Calculated properties

[PBEsol on HSE06 geometries] HfZrO₄ [Pc, no. 7], complex formed by Al at the Zr position and H in an interstitial position (Al(Zr)–Hᵢ), polar orthorhombic phase, Hf and Zr in alternate (001) planes, charge +1, spin 1/2, about C1 symmetry, nucleus: Zr with 7 O at 2.04 to 2.25 Å, 2.04 Å from the atom with the most spin (remark: a lower, rearranged state exists; the isotropic part lacks core polarization): ⁹¹Zr anisotropic hyperfine coupling constant b (A∥ = a + 2b) = 0.35 MHz
[DD-PBE0 on HSE06 geometries] monoclinic ZrO₂ [P2₁/c, no. 14], Ni at the Zr position (Ni(Zr)), charge +2, spin 1, about C1 symmetry, nucleus: Zr with 7 O at 2.03 to 2.38 Å, 2.38 Å from the atom with the most spin (remark: hardly checked against measurements for such a metal; a lower, rearranged state exists; the isotropic part lacks core polarization): ⁹¹Zr anisotropic hyperfine coupling constant b (A∥ = a + 2b) = -0.43 MHz